Computed values

hydroxylated MgO(111), with 13.1 bridging OH per nm², band of the O-H stretch of hydrogen-bonded OH bonded to three Mg (3 modes per cell) at the reacting site after the step O-H* + HfCl4 → O-HfCl3* + HCl, 0.9 nm² cell by rev-vdW-DF2 (remark: not checked against measurements; the product may have lower forms) → infrared intensity I_⊥ (per cell, field perpendicular to the surface plane) 260 km/mol
pristine GaAs (110) facet, surface As atom (bonded to 3 Ga, and to Ga of the adsorbate; 0.2 Å below the adsorbate-free surface's top heavy atom; one of 2 alike) beside reacted GaEt3 (split into C4H10Ga (on As) and C2H5 (on Ga)), coverage 0.74 per nm² by HSE06 ΔSCF on r2SCAN+rVV10 geometries (remark: its lab check passed, but had no case like this; its calibration, in a metal, may not carry over; other products may be lower) → As 3d5/2 binding energy (referenced to the vacuum level of the adsorbate-free surface, calibrated to one measured line) 45.72 eV
INT2 for cleavage of the Si-O bond of the SiO₂ model cluster Si(OH)F₂-OSiH₃ by F⁻ in aqueous solution, 4 further explicit waters, etchant at 1 mol/L, associative path; at this point: adduct by ωB97M-V/SMD//B3LYP-D4 → Si–O(leaving group) Wiberg bond index 0.55, IAO-derived charge of the silicon center 1.94 e, partial charge on the leaving oxygen from intrinsic atomic orbital analysis -1.01 e
Mo₃Al (Pm-3n), dissolved Nb, rich limits set by the pure elements or spontaneous vacancies, ignoring other compounds by RPBE on r2SCAN geometries (remark: the same calculation in r2SCAN missed its lab check; this route is in doubt) → equilibrium activation energy for diffusion by the Mo vacancy mechanism, relative to its most stable site (Mo-rich limit) 6.26 eV, equilibrium activation energy Q for diffusion via Mo vacancies in the Al-rich limit, measured from its lowest-energy site 5.96 eV
GeTe (germanium(II) telluride) (R3m), polar rhombohedral structure, in tension along [2-1-13], other stresses relaxed by HSE06 on r2SCAN geometries (remark: on a coarse k-mesh that may miss the band edges) → band-gap energy at the highest point of the r2SCAN stress–strain curve 0.68 eV
amorphous In-Ga oxide (In:Ga = 1:5), O atom (bonded to 1 In and 2 Ga at 1.87 to 2.12 Å), defect-free, quenched sample 6 by r2SCAN with semicore states (remark: such values missed their lab check; a learned potential made the glass) → ¹⁷O NMR quadrupolar coupling parameter C_Q 5.49 MHz
reaction Rh(CH2CHCHCH2)(Cp)* → Rh(CH2CHCHCH)(Cp)* + H* on Rh(111) precovered with 1.9 (Cp) per nm², 1.57 nm² cell by rev-vdW-DF2 (remark: this method missed its lab check on clean surfaces' barriers) → E_TS − E(gas-phase reactant) -1.04 eV
the reaction Ta(CH3)3Cl2* → Ta(CH2)(CH3)2Cl2* + H* on Al-terminated Al3Ta(110) precovered with 17.9 Ta per nm², 1.4 nm² cell by harmonic transition-state theory on rev-vdW-DF2 (remark: this method missed its lab check on clean surfaces' barriers; it may split as it lands; may be too fast, as any rise to the separated fragments isn't counted) → base-10 logarithm of the forward reaction rate constant in s⁻¹ at 200 °C 11.7, base-10 logarithm of the forward reaction rate constant in s⁻¹ at 300 °C 12.0, base-10 logarithm of the forward reaction rate constant in s⁻¹ at 400 °C 12.2
H adatom on bare TiC(100) by r2SCAN+rVV10 (remark: not checked against measurements) → adsorption energy relative to the free atom (negative = bound) -2.872 eV
F/Si(100)-(2×1) with F-Si-Si-F dimers, etch step (*Si)2(*SiF)SiF + F2(g) → (*Si)2SiF2 + *SiF2 (F2 breaking the Si-Si dimer bond; doped with As; As in place of a subsurface Si, two bonds from the site), 1.18 nm² cell by HSE06-D3(BJ)//r2SCAN+rVV10 (remark: a state is metallic, and so sensitive to the k-mesh; for very heavy doping, and the dopant's effect is uncertain by about 0.1 eV; its electronic state is in doubt; its k-points omit Γ, so the gap may be too wide) → calculated thin-slab band gap including surface states after the reaction step and removal of any gaseous product 0.00 eV
amorphous In-Ga-Zn oxide (In:Ga:Zn = 4:1:1), In atom (bonded to 5 O and 1 H; to 6 O without the defect; 2.00 Å from the defect) at an O vacancy holding one H (charge +1; as H on metal; the missing O was bonded to 3 In; nearest metals In at 2.1 Å, In at 2.2 Å, In at 2.9 Å, In at 3.7 Å and In at 3.7 Å) by LAK on r2SCAN geometries (remark: such values missed their lab check, which had only other elements; a learned potential made the glass; the sign means little, as η is near 1) → nuclear quadrupole interaction constant C_Q(¹¹⁵In) -135 MHz
4H-SiC (P63mc) with Se on 2.78% of the Si sites (1.3×10²¹ cm⁻³), periodic array of neutral dopants, site beside 4 C (quasi-cubic), at the undoped r2SCAN lattice, site symmetry 3m, no spin-orbit coupling by r²SCAN (remark: not checked against measurements; another form is close in energy, and other methods may prefer it) → shift with doping of the lowest-lying state of the split conduction band minimum (CBM) -0.789 eV, spectral weight of the lowest level of the split conduction band edge 7 %, doping-induced energy shift of the second level from the bottom of the split CB edge manifold -0.211 eV, CB-edge spectral weight in the 2nd-lowest split level 70 %, energy change from undoped to doped crystal for the third-lowest sublevel of the conduction band minimum 0.340 eV, spectral weight of the third-lowest component of the split conduction band edge 17 %